Calculations on ZnMg3Ca (P21/m, No. 11) with r2SCAN yield a bulk modulus of 36 GPa. Experimentally, BaTiO3 (P4mm) has a bulk modulus of 174 GPa. With r2SCAN, we obtain for hexagonal barium titanate (P63/mmc, No. 194) a bulk modulus of 156 GPa.